Computed values

Within PBE0, InBiSb2S3Te3 (Cm, monoclinic) (Cm order with 100% unlike pairs) is found to have a photon energy at which the absorption coefficient reaches 10 μm⁻¹ of 1.914 eV, a spectral reflectance at 589 nm of 50.57 %, an extinction coefficient at 589 nm of 1.336, a refractive index n (λ = 193 nm) of 1.161 and an extinction coefficient at 193 nm of 1.817.